rock-salt YN in Fm-3m | RPA@r²SCAN | heat of formation -1.9 eV/atom [experiment: formation enthalpy -71.5 kcal/mol (fcc, 298 K)]
TiGaRuIr in R-3m, 4 + 4 superlattice | SevenNet-l3i5 (machine-learned potential) | heat of formation -0.7 eV/atom
ZnCrN2 in P63mc | RPA@r²SCAN | heat of formation -0.2 eV/atom
MoGeO2 in R-3m | RPA@r²SCAN | heat of formation -1.2 eV/atom
CaUSi₄ in Pmma, No. 51, 2 + 2 superlattice | optB86b-vdW (remark: not the ground state; doubtful: it includes the strain energy of another functional's geometry) | heat of formation -0.3 eV/atom
WMoAsPBr₂ in P3m1, No. 156, 1 + 1 superlattice | r²SCAN+D3(BJ) | heat of formation -0.2 eV/atom
ordered Ag₂In₀.₅Ga₀.₅ in C2/m, No. 12, 2 + 2 superlattice | PBEsol | heat of formation -0.1 eV/atom
RhNi₃ in I4/mmm, No. 139 | RPA@PBEsol (remark: doubtful: it includes the strain energy of another functional's geometry) | heat of formation 0.0 eV/atom
Ti3Al in P63/mmc | WC (remark: doubtful: it includes the strain energy of another functional's geometry) | heat of formation -0.3 eV/atom [experiment: formation enthalpy -101.2 kJ/mol, or -0.26222 eV/atom (from fcc Al and alpha-Ti)]
tantalum(III) nitride in P6₃/mmc, No. 194 | RPA@r²SCAN | heat of formation -1.2 eV/atom [experiment: TaN (hexagonal): formation enthalpy -251 kJ/mol (298 K)]
TaRuGe in Pnma, No. 62 | r²SCAN | heat of formation -0.4 eV/atom
Ag₄SiGeS₂Te₄ in Cm, No. 8, 1 + 1 superlattice | r²SCAN | heat of formation -0.2 eV/atom